Computed values

Crystal	Symmetry	System	Theory	Remark	Result
Zr₃NbC₄	Pm3̄m, No. 221	-	DFT (PBEsol)	-	bulk modulus 256 GPa
ordered HgTe₀.₅S₀.₅	P4̄m2, No. 115	-	DFT (PBE)	-	volume 31.9 Å³ per atom
In₂Al₅BN₈	P3m1, No. 156	at 4.5 GPa	DFT (PBE)	-	change in volume -2.434 %
ordered In₀.₅Al₁.₅O₃	R3, No. 146	-	MACE-MPA-0+D3(BJ) (machine-learned potential)	-	energy of formation -2.84 eV per atom
MoCrO₄	Cmm2, No. 35	-	DFT (PBE)	-	longest distance from O to its first shell of neighbours 2.009 Å
CrW3N4	R-3m	-	MACE-MPA-0 (machine-learned potential)	doubtful: it relaxed to a cell whose proportions differ from the given one's by over 8%	energy of formation -0.11 eV per atom
AuBr	P63mc	-	r2SCAN+D3(BJ)	doubtful: it includes the strain energy of another functional's geometry	energy relative to the I41/amd structure 267.5 meV/atom
ordered Cd₀.₇₅Zn₀.₂₅Se	P4̄3m, No. 215	-	DFT (PBEsol)	-	lowest optical phonon at the zone centre (negative if imaginary) 41.15 cm⁻¹